Simulation summary

formula; symmetry; case; theory; result
HfReSi (hafnium rhenium silicide); P-62m, #189; (10-10) face; the study of adsorption in HSE06+D4 (starting from r2SCAN's structures); ΔE_H* (HSE06+D4) -1.364 eV
KSbO3; R-3; -; HSE06; "calculated E_g (direct) 4.88 eV; bandgap calculated with spin–orbit coupling (SOC) 4.68 eV"
Mn3Co4Al intermetallic; I4/mmm, #139; -; r2SCAN; "calculated density 7.79 g/cm³; energy above the convex hull of competing phases 45 meV per atom; cohesive energy 4.25 eV/atom; electronic density of states at the Fermi level N(E_F) 0.52 per eV per atom"
La3CdAlS7 (lanthanum cadmium aluminum sulfide); P6_3, #173; -; r2SCAN; volume per atom 23.6 Å³ per atom